DFT results

| Formula | Symmetry | System | Method | Remark | Result |
|---|---|---|---|---|---|
| KI | - | (001) film, about 10 Å thick, with Cs for the outermost K | PBE+D3 | - | ionisation energy 4.2 eV |
| monoclinic In2Al5Ga3N10 | Pm, no. 6 | - | AM05 | doubtful: it includes the strain energy of another functional's geometry | energy relative to the composition-weighted average of InAl4N5 and InGa4N5 in their R-3m forms 16.18 meV per atom |
| tetragonal Cu2AlGaS4 | I-4, no. 82 | neutral Cu-on-Al antisite (Cu_Al), supercell size: 32 atoms, reference: pure elements | PBE+D3(BJ) | doubtful: it includes the strain energy of another functional's geometry | defect formation enthalpy ΔHf 2.4 eV |
| trigonal Pt2Al3 (0001) surface | P-3m1, no. 164 | t_film = 5.2 Å | optB86b-vdW | - | work function Φ 4.6 eV |
| orthorhombic VNbO4 (100) surface | Imm2, no. 44 | t_film = 4.0 Å | optB88-vdW | - | ionisation energy 4.3 eV |
| orthorhombic In2GaP3 (010) surface | Imm2, no. 44 | t_film = 12.1 Å | PET-OMat-S (machine-learned potential) | - | surface energy γ 0.6 J m-2 |
| orthorhombic CoB (001) surface | Pnma, no. 62 | t_film = 7.8 Å | vdW-DF-cx | - | work function Φ 5.1 eV |
| orthorhombic BaAl2Si2 (010) surface | Pnma, no. 62 | t_film = 4.3 Å | GGA-PBE | - | surface energy γ 0.8 J m-2 |
| CuSn4 | Ccce | (110) surface, 8.3 Å film | r²SCAN | doubtful | D(E) averaged from about 0.2 eV below to about 0.2 eV above EF 0.326 states/eV per atom |
| rhombohedral GaBNP (11-20) surface | R3m, no. 160 | t_film = 6.4 Å | PBE+D4 | - | calculated lowest direct bandgap 1.254 eV |
| orthorhombic K2NaAlAsP | Ima2, no. 46 | - | GGA-PBE | - | formation energy -0.6 eV per atom |
| WTiO4 | P2/c | (001) surface, 7.3 Å film | GGA-PBE | - | D(E) averaged from about 0.2 eV below to about 0.2 eV above EF 0.409 states/eV per atom |